Calculated properties

crystal, space group, theory, magnetic anisotropy energy (MAE) [meV per magnetic atom]
rhombohedral KFe(CO3)2, R-3, r²SCAN+SOC, 0.018
YMnIrGe2, I-4m2, r²SCAN+SOC, 0.98
orthorhombic Ta6MoFe5, Cmmm, r²SCAN+SOC, 1.8
cubic MgZrCoPt, F-43m, r²SCAN+SOC, -1.0
hexagonal TcBr3, P63/mcm, r²SCAN+SOC, 0.96
Zr3Mn2Fe, P4/mmm, r²SCAN+SOC, 0.19
monoclinic CoNi3Zn, P21/m, r²SCAN+SOC, 0.0026
Mn2Co5SnB2, P4/mbm, r²SCAN+SOC, 0.098